DFT results

At the hybrid DFT (HSE06) level, an iron-for-magnesium substitution (Fe_{Mg}) in Mg1 O1 (charge +1, spin 5/2, about Oh symmetry, nucleus: O with 1 Fe at 2.05 Å and 5 Mg at 2.12 to 2.18 Å, 2.05 Å from the atom with the most spin, mean of 6 alike) shows a ¹⁷O HFC principal value Aii (lowest in magnitude) of -7.49 MHz, an oxygen-17 hyperfine interaction tensor eigenvalue with the middle absolute value of -7.49 MHz, a largest-magnitude principal value of the ¹⁷O hyperfine tensor of -15.2 MHz and a core-polarization contribution to the ¹⁷O isotropic hyperfine coupling constant of 3.10 MHz.

According to hybrid DFT (HSE06), a copper-for-hafnium substitution (Cu_{Hf}) in zircon-type HfSiO4 (charge -1, spin 1, about C2v symmetry, nucleus: O with 1 Si at 1.63 Å, 1 Cu at 1.99 Å and 1 Hf at 2.26 Å, 1.99 Å from the atom with the most spin, mean of 2 alike) has a ¹⁷O HFC principal value Aii (lowest in magnitude) of -25.2 MHz, an oxygen-17 hyperfine interaction tensor eigenvalue with the middle absolute value of -25.5 MHz, a largest-magnitude principal value of the ¹⁷O hyperfine tensor of -54.2 MHz and a core-polarization contribution to the ¹⁷O isotropic hyperfine coupling constant of 7.29 MHz.

According to hybrid DFT (HSE06), a tantalum-for-hafnium substitution (Ta_{Hf}) in Hf1 O4 Zr1 (Pc, monoclinic) (polar orthorhombic phase, Hf and Zr in alternate (001) planes, charge -1, spin 1, about C1 symmetry, nucleus: O with 1 Hf at 2.02 Å, 1 Zr at 2.08 Å and 1 Ta at 2.17 Å, 2.17 Å from the atom with the most spin) has a ¹⁷O HFC principal value Aii (lowest in magnitude) of 0.66 MHz, an oxygen-17 hyperfine interaction tensor eigenvalue with the middle absolute value of -1.54 MHz, a largest-magnitude principal value of the ¹⁷O hyperfine tensor of 3.81 MHz and a core-polarization contribution to the ¹⁷O isotropic hyperfine coupling constant of 0.51 MHz.

According to hybrid DFT (HSE06), an antimony-for-yttrium substitution (Sb_{Y}) in cubic Y2O3 (Ia-3, cubic) (charge +1, spin 1/2, on the Y site with 6 O at a mean 2.28 Å, about C3 symmetry, nucleus: O with 1 Sb at 2.22 Å and 3 Y at 2.29 to 2.35 Å, 2.22 Å from the atom with the most spin, mean of 3 alike) (remark: this charge is never the stable one) has a ¹⁷O HFC principal value Aii (lowest in magnitude) of -60.9 MHz, an oxygen-17 hyperfine interaction tensor eigenvalue with the middle absolute value of -61.1 MHz, a largest-magnitude principal value of the ¹⁷O hyperfine tensor of -114 MHz and a core-polarization contribution to the ¹⁷O isotropic hyperfine coupling constant of 13.7 MHz.

According to hybrid DFT (HSE06), a complex of a hafnium-for-aluminum substitution and the aluminum vacancy (Hf_{Al}–V_{Al}) in theta-Al2O3 (charge +1, spin 3/2, on the Al site with 4 O at a mean 1.77 Å and the Al site with 4 O at a mean 1.77 Å, about Cs symmetry, nucleus: O with 1 Al at 1.81 Å and 1 Hf at 1.98 Å, 2.92 Å from the atom with the most spin) (remark: the ground state is unsure) has a ¹⁷O HFC principal value Aii (lowest in magnitude) of 13.8 MHz, an oxygen-17 hyperfine interaction tensor eigenvalue with the middle absolute value of 15.2 MHz, a largest-magnitude principal value of the ¹⁷O hyperfine tensor of -96.5 MHz and a core-polarization contribution to the ¹⁷O isotropic hyperfine coupling constant of 31.2 MHz.

At the hybrid DFT (HSE06) level, a ruthenium-for-titanium substitution (Ru_{Ti}) in rutile TiO2 (charge +1, spin 3/2, about D2h symmetry, nucleus: O with 1 Ru at 1.96 Å and 2 Ti at 1.99 Å, 1.96 Å from the atom with the most spin, mean of 2 alike) shows a ¹⁷O HFC principal value Aii (lowest in magnitude) of -0.48 MHz, an oxygen-17 hyperfine interaction tensor eigenvalue with the middle absolute value of 5.05 MHz, a largest-magnitude principal value of the ¹⁷O hyperfine tensor of -5.96 MHz and a core-polarization contribution to the ¹⁷O isotropic hyperfine coupling constant of 3.28 MHz.

According to hybrid DFT (HSE06), a complex of a tin-for-indium substitution and a zinc-for-indium substitution (Sn_{In}–Zn_{In}) in c-In2O3 (charge +1, spin 1/2, on the In site with 6 O at a mean 2.19 Å and the In site with 6 O at a mean 2.19 Å, about C1 symmetry, nucleus: O with 3 In at 2.17 to 2.27 Å, with the most spin) (remark: a lower, rearranged state exists) has a ¹⁷O HFC principal value Aii (lowest in magnitude) of 74.3 MHz, an oxygen-17 hyperfine interaction tensor eigenvalue with the middle absolute value of 74.9 MHz, a largest-magnitude principal value of the ¹⁷O hyperfine tensor of -291 MHz and a core-polarization contribution to the ¹⁷O isotropic hyperfine coupling constant of 106 MHz.

At the hybrid DFT (HSE06) level, a complex of a calcium-for-hafnium substitution and the hydrogen interstitial (Ca_{Hf}–H_{i}) in baddeleyite-type HfO2 (charge 0, spin 1/2, about C1 symmetry, nucleus: O with 2 Hf at 2.07 to 2.12 Å, 1 O at 2.31 Å and 1 Ca at 2.48 Å, with the most spin) (remark: this charge is never the stable one) shows a ¹⁷O HFC principal value Aii (lowest in magnitude) of 42.6 MHz, an oxygen-17 hyperfine interaction tensor eigenvalue with the middle absolute value of 44.4 MHz, a largest-magnitude principal value of the ¹⁷O hyperfine tensor of -251 MHz and a core-polarization contribution to the ¹⁷O isotropic hyperfine coupling constant of 84.2 MHz.

According to hybrid DFT (HSE06), a titanium-for-lanthanum substitution (Ti_{La}) in hexagonal La2O3 (charge 0, spin 1/2, about Cs symmetry, nucleus: O with 1 Ti at 2.03 Å and 3 La at 2.45 to 2.51 Å, 2.03 Å from the atom with the most spin) has a ¹⁷O HFC principal value Aii (lowest in magnitude) of 6.24 MHz, an oxygen-17 hyperfine interaction tensor eigenvalue with the middle absolute value of 6.85 MHz, a largest-magnitude principal value of the ¹⁷O hyperfine tensor of -8.25 MHz and a core-polarization contribution to the ¹⁷O isotropic hyperfine coupling constant of 2.22 MHz.

At the hybrid DFT (HSE06) level, a complex of a sulfur-for-oxygen substitution and the silicon vacancy (S_{O}–V_{Si}) in low quartz (SiO2) (charge +1, spin 1/2, about C1 symmetry, nucleus: O with 2 Si at 1.61 to 1.62 Å, 3.5 Å from the atom with the most spin) (remark: this charge is never the stable one) shows a ¹⁷O HFC principal value Aii (lowest in magnitude) of -5.59 MHz, an oxygen-17 hyperfine interaction tensor eigenvalue with the middle absolute value of -5.62 MHz, a largest-magnitude principal value of the ¹⁷O hyperfine tensor of -8.29 MHz and a core-polarization contribution to the ¹⁷O isotropic hyperfine coupling constant of 0.45 MHz.

According to hybrid DFT (HSE06), a complex of a nitrogen-for-oxygen substitution and a nitrogen-for-oxygen substitution (N_{O}–N_{O}) in monoclinic ZrO2 (charge +3, spin 1/2, on the O site with 3 Zr at a mean 2.09 Å and the O site with 3 Zr at a mean 2.09 Å, about C1 symmetry, nucleus: O with 4 Zr at 2.10 to 2.39 Å, 2.72 Å from the atom with the most spin) has a ¹⁷O HFC principal value Aii (lowest in magnitude) of -2.11 MHz, an oxygen-17 hyperfine interaction tensor eigenvalue with the middle absolute value of -2.12 MHz, a largest-magnitude principal value of the ¹⁷O hyperfine tensor of -6.40 MHz and a core-polarization contribution to the ¹⁷O isotropic hyperfine coupling constant of 0.92 MHz.

According to hybrid DFT (HSE06), the silicon vacancy (V_{Si}) in zircon (ZrSiO4) (charge 0, spin 1, about C1 symmetry, nucleus: O with 1 Si at 1.63 Å and 2 Zr at 2.16 to 2.24 Å, 3.32 Å from the atom with the most spin) (remark: a lower, rearranged state exists; the state is in doubt) has a ¹⁷O HFC principal value Aii (lowest in magnitude) of -0.17 MHz, an oxygen-17 hyperfine interaction tensor eigenvalue with the middle absolute value of -0.18 MHz, a largest-magnitude principal value of the ¹⁷O hyperfine tensor of -4.20 MHz and a core-polarization contribution to the ¹⁷O isotropic hyperfine coupling constant of 0.89 MHz.

According to hybrid DFT (HSE06), a complex of a magnesium-for-gallium substitution and a magnesium-for-gallium substitution (Mg_{Ga}–Mg_{Ga}) in beta-Ga2O3 (C2/m, monoclinic) (charge 0, spin 1, on the Ga site with 4 O at a mean 1.84 Å and the Ga site with 6 O at a mean 2.00 Å, about C1 symmetry, nucleus: O with 3 Ga at 1.86 to 2.00 Å, 2.48 Å from the atom with the most spin) has a ¹⁷O HFC principal value Aii (lowest in magnitude) of -5.12 MHz, an oxygen-17 hyperfine interaction tensor eigenvalue with the middle absolute value of -5.25 MHz, a largest-magnitude principal value of the ¹⁷O hyperfine tensor of -44.4 MHz and a core-polarization contribution to the ¹⁷O isotropic hyperfine coupling constant of 11.1 MHz.

According to hybrid DFT (HSE06), a zinc-for-germanium substitution (Zn_{Ge}) in rutile GeO2 (charge -1, spin 1/2, about D2h symmetry, nucleus: O with 3 Ge at 1.87 to 1.91 Å, 4.43 Å from the atom with the most spin, mean of 8 alike) has a ¹⁷O HFC principal value Aii (lowest in magnitude) of 0.88 MHz, an oxygen-17 hyperfine interaction tensor eigenvalue with the middle absolute value of 1.06 MHz, a largest-magnitude principal value of the ¹⁷O hyperfine tensor of -6.27 MHz and a core-polarization contribution to the ¹⁷O isotropic hyperfine coupling constant of 1.87 MHz.

According to hybrid DFT (HSE06), W on In's site in InGaZnO4 (P2/m) (Ga and Zn ordered in rows, charge +1, spin 1, on the In site with 6 O at a mean 2.19 Å, about C2h symmetry, nucleus: O with 1 Ga at 1.96 Å and 3 In at 2.19 to 2.23 Å, 3.94 Å from the atom with the most spin, mean of 4 alike) (remark: sensitive to the k-mesh) has a ¹⁷O HFC principal value Aii (lowest in magnitude) of -2.03 MHz, an oxygen-17 hyperfine interaction tensor eigenvalue with the middle absolute value of -2.28 MHz, a largest-magnitude principal value of the ¹⁷O hyperfine tensor of -3.62 MHz and a core-polarization contribution to the ¹⁷O isotropic hyperfine coupling constant of 0.23 MHz.